DFT results

one platinum atom on free-standing monolayer 1H-MoTe₂ with oxygen in place of one tellurium of the upper face, where the adatom comes to rest from above, 2D periodic sheet model with 63 atoms by HSE06+rVV10 on r2SCAN+rVV10 geometries => top filled electronic level, measured from the vacuum level on the side where the atom sits -5.22 eV, energy of the lowest unoccupied state referenced to the atom-side vacuum level -4.05 eV
one Hf atom on free-standing pristine monolayer GaSe, where it lands, in a periodic sheet of 64 atoms by r2SCAN+rVV10 => top filled electronic level, measured from the vacuum level on the side where the atom sits -4.03 eV, energy of the lowest unoccupied state referenced to the atom-side vacuum level -3.69 eV
single Y atom on freestanding pristine monolayer WS₂ in the 1H phase, adsorption configuration, supercell of 81 atoms excluding the adatom by r2SCAN+rVV10 => top filled electronic level, measured from the vacuum level on the side where the atom sits -3.81 eV, energy of the lowest unoccupied state referenced to the atom-side vacuum level -3.56 eV
single Cu atom on freestanding InSe monolayer with one Se vacancy in the top Se layer, where the adatom comes to rest from above, 2D periodic sheet model with 63 atoms by HSE06+rVV10 on r2SCAN+rVV10 geometries => top filled electronic level, measured from the vacuum level on the side where the atom sits -5.47 eV, energy of the lowest unoccupied state referenced to the atom-side vacuum level -4.75 eV
one Rh atom on free-standing monolayer 1H-MoS2 with a 21.8° tilt boundary of pentagons and heptagons, with S-S bonds, where it lands, in a periodic sheet of 120 atoms by HSE06+rVV10 on r2SCAN+rVV10 geometries (remark: the cell has a second, opposite boundary) => top filled electronic level, measured from the vacuum level on the side where the atom sits -5.80 eV, energy of the lowest unoccupied state referenced to the atom-side vacuum level -5.42 eV
one W atom on free-standing monolayer 1H-MoS2 with three empty S columns about one ring, where it lands, in a periodic sheet of 75 atoms by HSE06+rVV10 on r2SCAN+rVV10 geometries => top filled electronic level, measured from the vacuum level on the side where the atom sits -5.90 eV, energy of the lowest unoccupied state referenced to the atom-side vacuum level -4.70 eV
one Ti atom on free-standing monolayer 1H-WS2 with two S vacancies, one in each face and as close as they can be, where it lands, in a periodic sheet of 79 atoms by HSE06+rVV10 on r2SCAN+rVV10 geometries => top filled electronic level, measured from the vacuum level on the side where the atom sits -5.66 eV, energy of the lowest unoccupied state referenced to the atom-side vacuum level -3.80 eV
one Ag atom on free-standing monolayer 1H-MoS2 with a 21.8° tilt boundary of pentagons and heptagons, with S-S bonds, where it lands, in a periodic sheet of 120 atoms by HSE06+rVV10 on r2SCAN+rVV10 geometries (remark: the cell has a second, opposite boundary; the spin state depends on the k-mesh) => top filled electronic level, measured from the vacuum level on the side where the atom sits -5.54 eV, energy of the lowest unoccupied state referenced to the atom-side vacuum level -5.16 eV
single K atom adsorbed on a free-standing 1H-MoS₂ monolayer containing one substitutional Re at one Mo site, adsorption configuration, supercell of 81 atoms excluding the adatom by HSE06+rVV10 on r2SCAN+rVV10 geometries => top filled electronic level, measured from the vacuum level on the side where the atom sits -4.00 eV, energy of the lowest unoccupied state referenced to the atom-side vacuum level -3.19 eV
1H-WS₂ monolayer, free-standing, with two side-by-side S vacancies in the upper S plane and one Ag atom, where the adatom comes to rest from above, 2D periodic sheet model with 79 atoms by r2SCAN+rVV10 => top filled electronic level, measured from the vacuum level on the side where the atom sits -4.80 eV, energy of the lowest unoccupied state referenced to the atom-side vacuum level -4.45 eV
single Al atom on freestanding pristine monolayer WSe₂ in the 1H phase, adsorption configuration, supercell of 81 atoms excluding the adatom by r2SCAN+rVV10 (remark: the spin state depends on the k-mesh) => top filled electronic level, measured from the vacuum level on the side where the atom sits -3.59 eV, energy of the lowest unoccupied state referenced to the atom-side vacuum level -3.51 eV
single Sn atom on freestanding 1T-SnS₂ monolayer with one S vacancy in the top S layer, where the adatom comes to rest from above, 2D periodic sheet model with 47 atoms by HSE06+rVV10 on r2SCAN+rVV10 geometries => top filled electronic level, measured from the vacuum level on the side where the atom sits -6.06 eV, energy of the lowest unoccupied state referenced to the atom-side vacuum level -4.76 eV
free-standing h-BN monolayer with one hexagonal ring removed and its 6 rim atoms each terminated with one H, plus one Au adatom, adsorption configuration, supercell of 72 atoms excluding the adatom by r2SCAN+rVV10 => top filled electronic level, measured from the vacuum level on the side where the atom sits -5.40 eV, energy of the lowest unoccupied state referenced to the atom-side vacuum level -4.10 eV
one V atom on free-standing monolayer 1H-MoS2 with a vacancy of one Mo and all its six S neighbours, where it lands, in a periodic sheet of 74 atoms by r2SCAN+rVV10 => top filled electronic level, measured from the vacuum level on the side where the atom sits -5.88 eV, energy of the lowest unoccupied state referenced to the atom-side vacuum level -5.58 eV
Ga adatom on free-standing 1H-MoS₂ monolayer with a Mo monovacancy, adsorption configuration, supercell of 80 atoms excluding the adatom by HSE06+rVV10 on r2SCAN+rVV10 geometries => top filled electronic level, measured from the vacuum level on the side where the atom sits -6.28 eV, energy of the lowest unoccupied state referenced to the atom-side vacuum level -5.17 eV
one Ga atom on suspended single-layer 1H-WSe₂ with a vacancy cluster of one W plus its six nearest-neighbour Se atoms, adsorption configuration, supercell of 74 atoms excluding the adatom by r2SCAN+rVV10 (remark: the spin state depends on the k-mesh) => top filled electronic level, measured from the vacuum level on the side where the atom sits -5.30 eV, energy of the lowest unoccupied state referenced to the atom-side vacuum level -5.21 eV
Nb/1H-MoSe₂ free-standing monolayer with a four-Se vacancy cluster made of two adjacent empty columns (one Nb atom), adsorption configuration, supercell of 77 atoms excluding the adatom by r2SCAN+rVV10 => top filled electronic level, measured from the vacuum level on the side where the atom sits -5.10 eV, energy of the lowest unoccupied state referenced to the atom-side vacuum level -4.76 eV
single Cr atom on freestanding 1T-ZrS₂ monolayer with one S vacancy in the top S layer, where the adatom comes to rest from above, 2D periodic sheet model with 47 atoms by HSE06+rVV10 on r2SCAN+rVV10 geometries => top filled electronic level, measured from the vacuum level on the side where the atom sits -5.14 eV, energy of the lowest unoccupied state referenced to the atom-side vacuum level -4.67 eV
single Mg atom on freestanding InSe monolayer with one Se vacancy in the top Se layer, where the adatom comes to rest from above, 2D periodic sheet model with 63 atoms by HSE06+rVV10 on r2SCAN+rVV10 geometries => top filled electronic level, measured from the vacuum level on the side where the atom sits -5.40 eV, energy of the lowest unoccupied state referenced to the atom-side vacuum level -3.89 eV
single iron adatom on suspended monolayer InSe without defects, adsorption configuration, supercell of 64 atoms excluding the adatom by HSE06+rVV10 on r2SCAN+rVV10 geometries (remark: the spin state depends on the k-mesh) => top filled electronic level, measured from the vacuum level on the side where the atom sits -4.28 eV, energy of the lowest unoccupied state referenced to the atom-side vacuum level -4.08 eV
single Cr atom on freestanding pristine monolayer MoS₂ in the 1H phase, adsorption configuration, supercell of 81 atoms excluding the adatom by r2SCAN+rVV10 => top filled electronic level, measured from the vacuum level on the side where the atom sits -4.38 eV, energy of the lowest unoccupied state referenced to the atom-side vacuum level -4.21 eV
one ruthenium atom on free-standing monolayer 1H-MoTe₂ with oxygen in place of one tellurium of the upper face, where the adatom comes to rest from above, 2D periodic sheet model with 63 atoms by r2SCAN+rVV10 => top filled electronic level, measured from the vacuum level on the side where the atom sits -5.00 eV, energy of the lowest unoccupied state referenced to the atom-side vacuum level -4.28 eV
single Mo atom on freestanding InSe monolayer with one Se vacancy in the top Se layer, where the adatom comes to rest from above, 2D periodic sheet model with 63 atoms by r2SCAN+rVV10 => top filled electronic level, measured from the vacuum level on the side where the atom sits -5.50 eV, energy of the lowest unoccupied state referenced to the atom-side vacuum level -4.49 eV
single Pb adatom on a free-standing pristine 1T-ZrS₂ monolayer, adsorption configuration, supercell of 48 atoms excluding the adatom by r2SCAN+rVV10 (remark: the spin state depends on the k-mesh) => top filled electronic level, measured from the vacuum level on the side where the atom sits -4.64 eV, energy of the lowest unoccupied state referenced to the atom-side vacuum level -4.54 eV
one Li atom on unsupported monolayer h-BN with a di-vacancy defect, adsorption configuration, supercell of 70 atoms excluding the adatom by HSE06+rVV10 on r2SCAN+rVV10 geometries => top filled electronic level, measured from the vacuum level on the side where the atom sits -6.04 eV, energy of the lowest unoccupied state referenced to the atom-side vacuum level -3.88 eV
one Cr atom on free-standing monolayer 1H-WSe2 with two Se vacancies, one in each face and as close as they can be, where it lands, in a periodic sheet of 79 atoms by HSE06+rVV10 on r2SCAN+rVV10 geometries => top filled electronic level, measured from the vacuum level on the side where the atom sits -4.83 eV, energy of the lowest unoccupied state referenced to the atom-side vacuum level -3.71 eV
lone palladium (Pd) atom on free-standing monolayer h-BN with an isolated B vacancy, lattice stretched 2% in both in-plane directions, adsorption configuration, supercell of 71 atoms excluding the adatom by HSE06+rVV10 on r2SCAN+rVV10 geometries => top filled electronic level, measured from the vacuum level on the side where the atom sits -5.44 eV, energy of the lowest unoccupied state referenced to the atom-side vacuum level -3.81 eV
one Sn adatom on free-standing monolayer 1H-MoS₂ with three vacant S columns around one ring, adsorption configuration, supercell of 75 atoms excluding the adatom by HSE06+rVV10 on r2SCAN+rVV10 geometries => top filled electronic level, measured from the vacuum level on the side where the atom sits -6.14 eV, energy of the lowest unoccupied state referenced to the atom-side vacuum level -4.78 eV
one Hf atom on free-standing pristine hexagonal bilayer SiO2, where it lands, in a periodic sheet of 84 atoms by r2SCAN+rVV10 => top filled electronic level, measured from the vacuum level on the side where the atom sits -5.34 eV, energy of the lowest unoccupied state referenced to the atom-side vacuum level -4.31 eV
Ru/1H-MoS₂ free-standing monolayer with a four-S vacancy cluster made of two adjacent empty columns (one Ru atom), adsorption configuration, supercell of 77 atoms excluding the adatom by HSE06+rVV10 on r2SCAN+rVV10 geometries => top filled electronic level, measured from the vacuum level on the side where the atom sits -5.76 eV, energy of the lowest unoccupied state referenced to the atom-side vacuum level -4.85 eV
free-standing monolayer h-BN with a single B vacancy, at 4% biaxial tension, 2D periodic supercell with 71 atoms by HSE06+rVV10 on r2SCAN+rVV10 geometries => highest occupied level relative to vacuum -6.73 eV, LUMO energy relative to the vacuum level -4.40 eV
single Sb atom on freestanding 1T-HfS₂ monolayer with one S vacancy in the top S layer, where the adatom comes to rest from above, 2D periodic sheet model with 47 atoms by r2SCAN+rVV10 => top filled electronic level, measured from the vacuum level on the side where the atom sits -5.79 eV, energy of the lowest unoccupied state referenced to the atom-side vacuum level -5.36 eV